Calculated properties

[r²SCAN+SOC] orthorhombic ordered Hf0.5Ti0.5GeSi (110) [F222, No. 22], 6.5 Å film: vacuum work function = 4.7 eV
[rev-vdW-DF2] monoclinic TaMoS4 [Cm, No. 8], 2D sheet, 1 layer: vacuum work function = 6.2 eV
[r²SCAN+D3(BJ)] rhombohedral Li3Ga2 (0001) [R-3m, No. 166], 13.8 Å film: vacuum work function = 4.4 eV
[DFT (PBEsol)] tetragonal TiTaRuCo (110) [P4mm, No. 99], 6.4 Å film: vacuum work function = 4.6 eV
[r2SCAN meta-GGA] orthorhombic MoFe2B4 (001) [Immm, No. 71], 6.3 Å film (remark: doubtful): vacuum work function = 4.3 eV
[PW91] TiMoN2, (10-10) surface slab, about 7 Å thick: vacuum work function = 4.2 eV
[r2SCAN meta-GGA] tetragonal CaCu2Si2 (100) [I4/mmm, No. 139], 8.1 Å film: vacuum work function = 4.2 eV
[DFT (PBEsol)] FeB-type YPt [Pnma], (010) surface, 9.0 Å film: vacuum work function = 3.6 eV
[BLYP] L10 iron palladium (110), 5.7 Å film: vacuum work function = 4.1 eV
[DFT (PBEsol)] D022 VAl3 [I4/mmm], (100) surface, 9.4 Å film: vacuum work function = 4.5 eV
[DFT (PBEsol)] rhombohedral LiFe6Ge4 (0001) [R-3m, No. 166], 12.7 Å film (remark: not the ground state): vacuum work function = 4.9 eV
[r2SCAN meta-GGA] trigonal tellurium (0001) [P3121, No. 152], 8.0 Å film: vacuum work function = 4.7 eV [expt.: Te (P3121): work function 4.7 eV (contact potential)]